DFT results

ZnIn2Te3S (P1) by r2SCAN+rVV10 → electron density-of-states effective mass 0.29 m_0, effective density of states at the conduction band edge at 300 K 3.9e+18 cm^-3, splitting between the lowest and second-lowest conduction bands 0.67 eV, m_h* 0.53 m_0, m_dh* 1.2 m_0, 300 K effective density of valence-band states N_V 3.5e+19 cm^-3
AgNiF5 (C2/c) by r2SCAN+U → electron density-of-states effective mass 13 m_0, effective density of states at the conduction band edge at 300 K 1.2e+21 cm^-3, energy separation to the next conduction band of the same spin 0.00 eV, m_h* 3.3 m_0, m_dh* 8.7 m_0, 300 K effective density of valence-band states N_V 6.5e+20 cm^-3
La3GaO6 (Cmc21) by r²SCAN → electron density-of-states effective mass 0.68 m_0, effective density of states at the conduction band edge at 300 K 1.4e+19 cm^-3, splitting between the lowest and second-lowest conduction bands 0.55 eV, m_h* 4.7 m_0, m_dh* 8.0 m_0, 300 K effective density of valence-band states N_V 5.7e+20 cm^-3
Cs2RbCa2F7 (I4/mmm) by r²SCAN → electron density-of-states effective mass 0.51 m_0, effective density of states at the conduction band edge at 300 K 9.1e+18 cm^-3, splitting between the lowest and second-lowest conduction bands 0.43 eV, m_h* 4.2 m_0, m_dh* 11 m_0, 300 K effective density of valence-band states N_V 9.1e+20 cm^-3
Li2PuBr6 (P-31c) by r2SCAN+rVV10 → electron density-of-states effective mass 15 m_0, effective density of states at the conduction band edge at 300 K 1.4e+21 cm^-3, energy separation to the next conduction band of the same spin 0.00 eV, absolute energy difference between the majority- and minority-spin conduction band edges 1.15 eV, m_h* 2.5 m_0, m_dh* 1.7 m_0
Ca2Al2O5 (Fmmm) by r²SCAN → electron density-of-states effective mass 0.48 m_0, effective density of states at the conduction band edge at 300 K 8.4e+18 cm^-3, splitting between the lowest and second-lowest conduction bands 1.92 eV, m_h* 1.3 m_0, m_dh* 2.9 m_0, 300 K effective density of valence-band states N_V 1.3e+20 cm^-3
C12H6O2Br4 (C2) by r2SCAN+rVV10 → electron density-of-states effective mass 5.2 m_0, effective density of states at the conduction band edge at 300 K 3e+20 cm^-3, splitting between the lowest and second-lowest conduction bands 0.00 eV, m_h* 1.9 m_0, m_dh* 2.6 m_0, 300 K effective density of valence-band states N_V 1e+20 cm^-3
Pb2ZrTiO6 (Pm) by r²SCAN → electron density-of-states effective mass 2.3 m_0, effective density of states at the conduction band edge at 300 K 8.5e+19 cm^-3, splitting between the lowest and second-lowest conduction bands 0.09 eV, m_h* 0.62 m_0, m_dh* 0.71 m_0, 300 K effective density of valence-band states N_V 1.5e+19 cm^-3